Computed values

Q: What does r2SCAN+rVV10 give for strontium sulfide (100)/barium stannate (100)?
A: The ideal work of separation (W_sep) is 2.22 J/m^2, the shortest nearest-neighbor distance across the interface is 2.50 angstrom and the interface dipole potential step ΔV is -0.0961 eV.

Task: estimate the r2SCAN+rVV10 result for silver thiophosphate (100)/sodium yttrium sulfide (0001).
Answer: ideal work of separation (W_sep) 0.756 J/m^2, shortest nearest-neighbor distance across the interface 2.49 angstrom and interface dipole potential step ΔV 2.83 eV

Task: estimate the r2SCAN+rVV10 result for monolayer α-In2Se3 (tetrahedral In down) on As(0001).
Answer: unrelaxed work of separation W_sep 0.231 J/m^2, vertical separation dz at the interface 3.37 angstrom, contact work function 4.71 eV and vacuum level shift on adding the 2D layer 1.33 eV

Q: What does HSE06 hybrid DFT give for rhombohedral CaC2S2O6F6 (R-3, No. 148)?
A: The calculated Eg^dir is 8.72 eV.

Q: What does r2SCAN+rVV10 with HSE06 band edges give for a film of lithium chloride (100) on CaZnF4(001)?
A: The band offset VBM(film) − VBM(substrate) is 2.11 eV and the band offset CBM(film) − CBM(substrate) is 2.18 eV.

Task: estimate the r2SCAN+rVV10 result for KLaO2(0001)/nickel bromide (0001).
Answer: ideal work of separation (W_sep) 0.383 J/m^2, shortest nearest-neighbor distance across the interface 3.43 angstrom and interface dipole potential step ΔV -3.21 eV

Q: What does r2SCAN+rVV10 give for lanthanum hafnate (110)/antimony telluride (0001)?
A: The ideal work of separation (W_sep) is 0.269 J/m^2, the shortest nearest-neighbor distance across the interface is 3.18 angstrom and the interface dipole potential step ΔV is -0.0142 eV.

Task: estimate the r2SCAN meta-GGA result for the (0001) hexagonal ZrNiGa surface (P-62m, No. 189) (non-spin-polarized).
Answer: surface formation energy 2.14 J/m^2

Task: estimate the r2SCAN+rVV10 with HSE06 band edges result for a film of InGaAs2(100) [zincblende (110)] on silicon carbide (100) (F-43m).
Answer: band offset VBM(film) − VBM(substrate) 1.03 eV and band offset CBM(film) − CBM(substrate) -0.633 eV

Q: What does r2SCAN+rVV10 with HSE06 band edges give for Fm-3m Ba2MgWO6(100) on Pnma BaH2(100)?
A: The band offset VBM(film) − VBM(substrate) is -1.81 eV and the band offset CBM(film) − CBM(substrate) is -1.40 eV.

Task: estimate the r2SCAN with hybrid band edges result for amorphous Al0.9P0.1O1.6 on GaN (remark: a learned potential made the glass).
Answer: hole barrier height 1.50 eV

Task: estimate the r2SCAN with HSE06 band edges result for holmium in contact with Ga2AsSb(001) (remark: this method failed a lab check: a barrier's change between two contacts on one III–V crystal; this method failed a lab check: a barrier's change between two nitrides or other such compounds on Si or Ge; 4f levels left out).
Answer: Schottky barrier height for electrons -0.114 eV and Schottky barrier height for holes 0.526 eV

Q: What does r2SCAN meta-GGA give for Y4PuSe5 (Immm)?
A: The formation energy per atom is -2.01 eV/atom.

Task: estimate the r2SCAN+rVV10 result for magnesium hydride (110)/zinc diselenide (110), coincidence cell 2.
Answer: ideal work of separation (W_sep) 0.974 J/m^2, shortest nearest-neighbor distance across the interface 1.48 angstrom and interface dipole potential step ΔV -0.542 eV

Task: estimate the r2SCAN+rVV10 with HSE06 band edges result for the hafnium diboride (10-11)/ScAuSn(110) interface (remark: this method failed a lab check: a barrier's change between two metals on one substrate).
Answer: Schottky barrier height for electrons 0.275 eV and Schottky barrier height for holes -0.120 eV

Task: estimate the r2SCAN+rVV10 result for Ti3B4(001)/ruthenium(0001).
Answer: ideal work of separation (W_sep) 4.22 J/m^2, shortest nearest-neighbor distance across the interface 2.40 angstrom and Φ(film) − Φ(substrate) -1.39 eV